First-principles data

We ran LDA on Cd6S3Se2Te (P31m) (+1.5% uniaxial strain along [1-100]) and found that its ΔE vs. the undeformed cell is 0.866 meV atom⁻¹ and its longitudinal stress in uniaxial tension (+) or compression (−) is 0.698 GPa.
When RhPt2Pd2Au3 (P2/m) is calculated with PBE, the volume is 16.2 Å³ per atom.
We ran PBEsol on PdNi7 (P2/m) (+3% biaxial strain in the (001) plane, other dimensions held) and found that its mean nearest-neighbor separation is 2.479 Å, its shortest center-to-vertex distance in the Pd coordination polyhedron is 2.569 Å and its longest Pd–neighbour distance in the first coordination sphere is 2.592 Å.
We ran PBEsol on Zr$_5$CN$_4$ (No. 87) and found that its volume is 12.0 Å³ per atom.
When AuCu3-type lanthanum tristannide (+0.75% uniaxial strain parallel to [001]) is calculated with PBEsol, the computed energy gap is 0.00 eV. In the lab, unstrained LaSn3 (Pm-3m) shows a band gap of 0 eV (a metal, no gap).
We ran PBEsol on rock-salt LaSe (Fm-3m) and found that its incompressibility is 78 GPa. Measurements on it find a bulk modulus of 74 GPa.
When AlBN$_2$ (No. 156) (+2.4% uniaxial strain parallel to [0001]) is calculated with PBEsol, the volume is 8.3 Å³ per atom.
When NbBaS$_3$ (No. 194) is calculated with r2SCAN+D3(BJ)-ATM (remark: doubtful: it includes the strain energy of another functional's geometry), the formation energy per atom is -1.82 eV per atom.
We ran MACE-MPA-0 (machine-learned potential) on HfSi$_6$C$_4$Ge$_3$ (No. 160) and found that its formation energy per atom is 0.05 eV per atom.
When AlGa$_2$N$_3$ (No. 156) (+0.8% uniaxial strain parallel to [0001]) is calculated with SevenNet-0 (machine-learned potential), the ΔE vs. the undeformed cell is 0.741 meV atom⁻¹ and the longitudinal stress in uniaxial tension (+) or compression (−) is 2.612 GPa.
We ran PBEsol on ZrS2 (P21/c) and found that its computed energy gap is 0.47 eV. In experiments on ZrS2 (P-3m1), the band gap is 1.7 eV.
We ran PBEsol on Hg$_3$Cd$_3$SeTe$_5$ (No. 8) and found that its shortest center-to-vertex distance in the Cd coordination polyhedron is 2.790 Å and its longest Cd–neighbour distance in the first coordination sphere is 2.825 Å.
When ordered ZnS$_{0.75}$Se$_{0.25}$ (No. 156) is calculated with PBE, the computed energy gap is 1.47 eV.
We ran PBEsol on ScCu2GaO4 (P-3m1) (at 3 GPa) and found that its a-axis length is 3.065 Å, its cell length c is 11.37 Å, its mass per unit volume is 5.491 g/cm³, its mean nearest-neighbor separation is 1.875 Å, its shortest center-to-vertex distance in the O coordination polyhedron is 1.812 Å and its longest O–neighbour distance in the first coordination sphere is 2.018 Å.
When AlGaSe$_3$ (No. 8) is calculated with PBE+D3 (remark: doubtful: it includes the strain energy of another functional's geometry), the formation energy per atom is -0.65 eV per atom.
We ran r2SCAN+D4 on wurtzite MgO (P63mc) (+3.6% shear strain between [1-100] and [0001]) and found that its computed smallest direct gap is 4.227 eV. Measurements on unstrained MgO (magnesia, Fm-3m) find a band gap of 7.8 eV.